First-principles data

Q: What does TASK give for an O vacancy near the interface of SiO2 on Si(001) (model 3) (0.4 Å into the amorphous SiO2 from interface 1) (remark: one site in one model; a metastable level in HSE06; the same calculation in HSE06 missed its lab check)?
A: The E(+2/+1) − EV, with EV of Si is 0.06 eV.